{"formula": "triclinic ordered SiSbTe₀.₅Se₂.₅", "sg": "P1", "case": "external pressure of 3 GPa", "xc": "HSE06+D3(BJ)", "average volume per atom [Å³ per atom]": 24}
{"formula": "monoclinic Cu₃SrBa₂O₆", "sg": "C2/m", "xc": "r2SCAN", "average volume per atom [Å³ per atom]": 14}